Q: What does r²SCAN+U give for Bi₅CoFe₄O₁₅ (P1)?
A: The net spin moment is 0.0 μB per atom.

Q: What does r2SCAN give for Li₆AgBr₈ (Fm-3m)?
A: The net spin moment is 0.1 μB per atom.

Task: estimate the r²SCAN+rVV10 result for FrYbCuS₃ (Cmcm).
Answer: net spin moment 0.0 μB per atom

Q: What does r²SCAN+U give for tetragonal strontium chromite?
A: The net spin moment is 0.0 μB per atom.

Task: estimate the r²SCAN+U result for CaFeTaO₅ (C2/c).
Answer: net spin moment 0.0 μB per atom

Task: estimate the r²SCAN+rVV10 result for Na₂PuSnTe₄ (P2/m).
Answer: net spin moment 0.0 μB per atom

Q: What does r2SCAN give for BaScOsO₆ (P312)?
A: The net spin moment is 0.1 μB per atom.

Q: What does r2SCAN give for La₄FeSn (Immm)?
A: The net spin moment is 0.3 μB per atom.

Q: What does r2SCAN give for BaCuAl₂ (R3m)?
A: The net spin moment is 0.1 μB per atom.

Q: What does r2SCAN give for TiFeCo₄ (F-43m)?
A: The net spin moment is 1.4 μB per atom.

Task: estimate the r2SCAN result for ScCo₂Zn₁₀ (Cmcm).
Answer: net spin moment 0.0 μB per atom

Q: What does r²SCAN+U+rVV10 give for CuMg₅Cl₁₂ (C2/m)?
A: The net spin moment is 0.1 μB per atom.